Within LDA, Zn substituting for Ag in delafossite AgAlO2 (R-3m) (1 in 7) (remark: doubtful: it includes the strain energy of another functional's geometry) is found to have an energy of substitution of -0.05 eV.
PbBiRu (Fdd2, orthorhombic) was studied in r2SCAN+rVV10+SOC (remark: doubtful: the cell and its end members may not have kept one structure), where its mixing energy relative to RuBi2 and RuPb2 in the Pnnm structure equals 55.19 meV/atom.